Simulation summary

Task: estimate the DFT-HSE06 result for a neutral Ni antisite on the Mn site (Ni_Mn) in orthorhombic Mn2FePt2Ni7 (Cmmm, orthorhombic) (24-atom cell, chemical potentials of the pure elements) (remark: doubtful: it includes the strain energy of another functional's geometry).
Answer: formation energy 0.87 eV

Q: What does r2SCAN+D3(BJ)-ATM give for a neutral Nb antisite on the Mo site (Nb_Mo) in triclinic TiMo2NbC4 (P-1, triclinic) (32-atom cell, chemical potentials of the pure elements)?
A: The formation energy is -1.28 eV.

Q: What does MACE-MPA-0 (machine-learned potential) give for a neutral N vacancy (next to 6 Sc) in Sc3In2GaN6 (P-3m1) (36-atom cell, from the pure elements)?
A: The formation energy is 3.82 eV.

Q: What does DFT-HSE06 give for a neutral missing Ca atom (v_Ca) (5-fold site) in tetragonal BaCa3Pd (I4mm, tetragonal) (25-atom cell, chemical potentials of the pure elements) (remark: doubtful: it includes the strain energy of another functional's geometry)?
A: The formation energy is 0.83 eV.